First-principles data

| Formula | Functional | Remark | Reaction energy at infinite separation of the adsorbed species [eV] |
|---|---|---|---|
| formation of cyclo[CCHCHCHCH]* and H* from a chemisorbed Cp ligand on Ru(10-11) | optB88-vdW//rev-vdW-DF2 | not checked against measurements | 0.06 |
| AlH(N(CH3)3)* dissociation to Al(N(CH3)3)* and H* on the Mo(110) surface | rev-vdW-DF2 | this method puts whole depositions too far uphill | -0.20 |